Computed values

* SnHfO4 in P4/mmm: WC E_form -2.45 eV per atom